{"formula": "Hf5Al2C3", "sg": "R-3m", "xc": "r²SCAN", "enthalpy of formation [eV per atom]": -0.85}
{"formula": "CsGdBeTe3", "sg": "Cmcm", "xc": "r²SCAN", "enthalpy of formation [eV per atom]": -1.23}